{"formula": "wurtzite GaN", "case": "P_N-Fᵢ pair, spin-polarized, total moment 1 μB at charge state +2 and 0 μB at charge state +1, not the lowest-energy structure but a metastable one at charge state +1", "xc": "DFT-r2SCAN", "remark": "it has rearranged away from the named sites; one charge is never the lowest (negative U); such values missed their lab check", "E_rel (q = +2, from the q = +1 geometry) [eV]": 0.75, "S (q = +2, from the q = +1 geometry)": 26, "effective phonon energy ħΩ in charge state +2, along the +2/+1 configuration coordinate [meV]": 24, "E_rel (q = +1, from the q = +2 geometry) [eV]": 0.61, "S (q = +1, from the q = +2 geometry)": 21, "effective phonon energy ħΩ in charge state +1, along the +2/+1 configuration coordinate [meV]": 25}
{"formula": "monoclinic HfO₂", "case": "C_O-Si_Hf pair, 4-fold Hf-coordinated O site, mean distance 2.20 Å, total magnetic moment 1 μB for q = +1 and 0 μB for q = 0", "xc": "HISS", "remark": "it has rearranged away from the named sites; one charge is never the lowest (negative U); such values missed their lab check", "E_rel (q = +1, from the q = 0 geometry) [eV]": 1.31, "S (q = +1, from the q = 0 geometry)": 34, "effective phonon energy ħΩ in charge state +1, along the +1/0 configuration coordinate [meV]": 33, "E_rel (q = 0, from the q = +1 geometry) [eV]": 1.23, "S (q = 0, from the q = +1 geometry)": 34, "effective phonon energy ħΩ in charge state 0, along the +1/0 configuration coordinate [meV]": 31}
{"formula": "diamond cubic Si", "case": "In_Si-Pt_Si pair, spin magnetic moments of 1 and 0 μB in charge states 0 and -1, respectively", "xc": "DFT-r2SCAN", "remark": "such values missed their lab check", "E_rel (q = 0, from the q = -1 geometry) [eV]": 0.13, "S (q = 0, from the q = -1 geometry)": 10, "effective phonon energy ħΩ in charge state 0, along the 0/-1 configuration coordinate [meV]": 12, "E_rel (q = -1, from the q = 0 geometry) [eV]": 0.14, "S (q = -1, from the q = 0 geometry)": 11, "effective phonon energy ħΩ in charge state -1, along the 0/-1 configuration coordinate [meV]": 13}
{"formula": "4H-SiC", "case": "V_Si-Hᵢ pair, at the k site of Si, total magnetic moment 1 μ_B for q = -2 and 0 μ_B for q = -3", "xc": "DFT-r2SCAN", "remark": "such values missed their lab check", "E_rel (q = -2, from the q = -3 geometry) [eV]": 0.30, "S (q = -2, from the q = -3 geometry)": 4.1, "effective phonon energy ħΩ in charge state -2, along the -2/-3 configuration coordinate [meV]": 63, "E_rel (q = -3, from the q = -2 geometry) [eV]": 0.36, "S (q = -3, from the q = -2 geometry)": 4.6, "effective phonon energy ħΩ in charge state -3, along the -2/-3 configuration coordinate [meV]": 69}